monoclinic barium indium antimonide Ba2In2Sb3 (C2/m, No. 12)
functional: r2SCAN+rVV10
density of states at the Fermi level: 0.17 per eV per atom

orthorhombic yttrium scandium telluride Y2ScTe (Amm2, No. 38)
functional: r2SCAN+rVV10
density of states at the Fermi level: 0.41 per eV per atom

rhombohedral Sc-Pd-In compound Sc3Pd4In (R-3m, No. 166)
functional: DFT-r2SCAN
density of states at the Fermi level: 0.50 per eV per atom

tetragonal Sc-Au-Zn compound ScAu2Zn4 (P42/mnm, No. 136)
functional: DFT-r2SCAN
density of states at the Fermi level: 0.32 per eV per atom

tetragonal gadolinium copper arsenide GdCuAs2 (P4/nmm, No. 129)
functional: DFT-r2SCAN
density of states at the Fermi level: 0.22 per eV per atom

tetragonal Fe-Pt-Cu compound FePt2Cu (P4/mmm, No. 123)
functional: DFT-r2SCAN
density of states at the Fermi level: 0.29 per eV per atom

Pd3Pt4Sn (Pmma)
functional: DFT-r2SCAN
density of states at the Fermi level: 0.89 per eV per atom

rhombohedral Y-Rh-Ir compound Y2RhIr3 (R-3m, No. 166)
functional: DFT-r2SCAN
density of states at the Fermi level: 0.52 per eV per atom

tetragonal strontium molybdenum manganese phosphide SrMoMnP2 (I-4m2, No. 119)
functional: DFT-r2SCAN
density of states at the Fermi level: 0.49 per eV per atom

ZrAgZnSn (Pmmm)
functional: DFT-r2SCAN
density of states at the Fermi level: 0.33 per eV per atom

orthorhombic Ni-Zn-Ga compound Ni4Zn3Ga (Pmma, No. 51)
functional: DFT-r2SCAN
density of states at the Fermi level: 0.34 per eV per atom

tetragonal Ir5Mg2GeB2 (P4/mbm, No. 127)
functional: DFT-r2SCAN
density of states at the Fermi level: 0.12 per eV per atom

cubic manganese gold sulfide Mn4AuS8 (F-43m, No. 216)
functional: DFT-r2SCAN
density of states at the Fermi level: 0.35 per eV per atom

orthorhombic Ca-Pt-Cd compound Ca2Pt2Cd (Immm, No. 71)
functional: DFT-r2SCAN
density of states at the Fermi level: 0.41 per eV per atom

AgAu2 (Immm)
functional: DFT-r2SCAN
density of states at the Fermi level: 0.25 per eV per atom

tetragonal lanthanum tungsten nitride LaWN3 (P4mm, No. 99)
functional: DFT-r2SCAN
density of states at the Fermi level: 0.059 per eV per atom

hexagonal lanthanum phosphide LaP (P63/mmc, No. 194)
functional: r2SCAN+rVV10
density of states at the Fermi level: 0.069 per eV per atom

Ca2AlSn (P21/m)
functional: DFT-r2SCAN
density of states at the Fermi level: 0.39 per eV per atom

Zn12Al17 (I-43m)
functional: DFT-r2SCAN
density of states at the Fermi level: 0.30 per eV per atom

monoclinic Y-Rh-Zn compound Y8RhZn2 (C2/m, No. 12)
functional: DFT-r2SCAN
density of states at the Fermi level: 0.60 per eV per atom

HfZrBiSb (P-3m1)
functional: r2SCAN+rVV10
density of states at the Fermi level: 0.35 per eV per atom

monoclinic lanthanum gold telluride La2AuTe4 (P21/m, No. 11)
functional: r2SCAN+rVV10
density of states at the Fermi level: 0.12 per eV per atom

rhombohedral Mg-Hf-Ni compound MgHf3Ni8 (R3m, No. 160)
functional: DFT-r2SCAN
density of states at the Fermi level: 0.54 per eV per atom

Fe2IrPt8 (C2/m)
functional: DFT-r2SCAN
density of states at the Fermi level: 0.91 per eV per atom